Simulation summary

crystal, space group, case, functional, conduction-band effective mass [m₀]
La2InGaC2O2, P3m1, -, HLE17, 0.95
B3 BeTe, -, biaxially strained by +0.8% in the (111) plane, LDA+SOC, 0.35